Calculated properties

DFT (r2SCAN) run on ordered LiIn0.5Ga0.5Te2 (I-4), at 8 GPa finished: static permittivity = 9
DFT (PBEsol) run on NaInSeTe (I212121) finished: static permittivity = 9